Simulation summary

| Compound | Space group | Case | Method | Remark | Highest phonon wavenumber at q = 0 (without LO–TO splitting) [cm^-1] |
|---|---|---|---|---|---|
| HfBaP₂O₈ | C2/m, monoclinic | -0.75% strain applied along the [001] axis | r²SCAN | without LO-TO splitting | 1199 |
| Cr₅Ti | C2/m, monoclinic | -2.4% (010) biaxial strain, out-of-plane dimension fixed | GGA-PBEsol | without LO-TO splitting | 391 |